First-principles data

- Al<sub>6</sub>Ag<sub>4</sub>Ca [P-6m2]: r2SCAN Ag 4d orbital occupancy per atom 9.7, silver 4d band centre (filled states only, Fermi level at zero) -6.18 eV, Al 3p orbital occupancy per atom 2.4, aluminum 3p band centre (filled states only, Fermi level at zero) -3.73 eV
- ThLa<sub>3</sub>N<sub>4</sub> [Cmmm]: r2SCAN Th 5f orbital occupancy per atom 0.5, thorium 5f band centre (filled states only, Fermi level at zero) -2.39 eV, N 2p orbital occupancy per atom 4.0, nitrogen 2p band centre (filled states only, Fermi level at zero) -2.63 eV
- Ag<sub>9</sub>Ti [C2/m]: r2SCAN Ti 3d orbital occupancy per atom 2.9, titanium 3d band centre (filled states only, Fermi level at zero) -1.47 eV, Ag 4d orbital occupancy per atom 9.8, silver 4d band centre (filled states only, Fermi level at zero) -4.88 eV
- La2Au2Si3 [Cmcm]: r2SCAN La 5d orbital occupancy per atom 2.3, lanthanum 5d band centre (filled states only, Fermi level at zero) -2.88 eV, La 4f orbital occupancy per atom 0.2, lanthanum 4f band centre (filled states only, Fermi level at zero) -2.30 eV, Au 5d orbital occupancy per atom 9.5, gold 5d band centre (filled states only, Fermi level at zero) -5.35 eV
- C<sub>8</sub>H<sub>7</sub>BrClNO [P2<sub>1</sub>/c]: r2SCAN+rVV10 N 2p orbital occupancy per atom 3.7, DOS-weighted average of E − E<sub>VBM</sub> over occupied N 2p states -5.94 eV, Br 4p orbital occupancy per atom 5.0, DOS-weighted average of E − E<sub>VBM</sub> over occupied Br 4p states -2.00 eV, Cl 3p orbital occupancy per atom 5.1, DOS-weighted average of E − E<sub>VBM</sub> over occupied Cl 3p states -3.24 eV
- Bi<sub>2</sub>Ba<sub>4</sub>O [I4mm]: r2SCAN+rVV10 Ba 5p orbital occupancy per atom 5.9, DOS-weighted average of E − E<sub>VBM</sub> over occupied Ba 5p states -13.54 eV, Bi 6s orbital occupancy per atom 1.8, DOS-weighted average of E − E<sub>VBM</sub> over occupied Bi 6s states -9.53 eV, Bi 6p orbital occupancy per atom 4.8, DOS-weighted average of E − E<sub>VBM</sub> over occupied Bi 6p states -1.03 eV
- NpAcPO<sub>2</sub> [Cmcm]: r2SCAN Np 5f orbital occupancy per atom 3.9, neptunium 5f band centre (filled states only, Fermi level at zero) -1.42 eV, P 3p orbital occupancy per atom 3.6, phosphorus 3p band centre (filled states only, Fermi level at zero) -2.31 eV, O 2p orbital occupancy per atom 4.6, oxygen 2p band centre (filled states only, Fermi level at zero) -4.50 eV
- ScY<sub>2</sub>Li<sub>3</sub>S<sub>6</sub> [C2/m]: r2SCAN Y 4d orbital occupancy per atom 1.8, Sc 3d orbital occupancy per atom 1.6, S 3p orbital occupancy per atom 4.9, DOS-weighted average of E − E<sub>VBM</sub> over occupied S 3p states -1.85 eV
- Ca2MgZn2 [Cmmm]: r2SCAN Zn 3d orbital occupancy per atom 10, zinc 3d band centre (filled states only, Fermi level at zero) -7.40 eV
- Sr2Zn3AlSi4 [P-4m2]: r2SCAN Zn 3d orbital occupancy per atom 9.9, zinc 3d band centre (filled states only, Fermi level at zero) -8.05 eV, Al 3p orbital occupancy per atom 2.2, aluminum 3p band centre (filled states only, Fermi level at zero) -4.96 eV, Si 3p orbital occupancy per atom 3.6, silicon 3p band centre (filled states only, Fermi level at zero) -3.29 eV
- ZnTi<sub>4</sub>GeN<sub>2</sub> [P-6m2]: r2SCAN Ti 3d orbital occupancy per atom 2.8, titanium 3d band centre (filled states only, Fermi level at zero) -2.63 eV, Zn 3d orbital occupancy per atom 9.9, zinc 3d band centre (filled states only, Fermi level at zero) -6.93 eV, Ge 4s orbital occupancy per atom 1.5, germanium 4s band centre (filled states only, Fermi level at zero) -9.10 eV
- Pb<sub>2</sub>GeSe<sub>4</sub>O<sub>12</sub> [P2<sub>1</sub>/c]: r2SCAN Pb 6s orbital occupancy per atom 1.9, DOS-weighted average of E − E<sub>VBM</sub> over occupied Pb 6s states -5.25 eV, Pb 6p orbital occupancy per atom 0.9, DOS-weighted average of E − E<sub>VBM</sub> over occupied Pb 6p states -3.15 eV, Ge 4s orbital occupancy per atom 0.6, DOS-weighted average of E − E<sub>VBM</sub> over occupied Ge 4s states -8.89 eV